DFT results

compound & system & theory & remark & 0/-1 trap level above the valence band edge of 4H-SiC [eV] \\
\hline
Al on Si's site near the interface of SiO2 on the polar faces of 4H-SiC & 1.3 Å into the amorphous SiO2 from interface 2, the C face, (000-1), of 4H-SiC against SiO2, at a site bonded to 1 C + 3 O & r²SCAN & one site in one model; the same calculation in HSE06 missed its lab check & 0.07 \\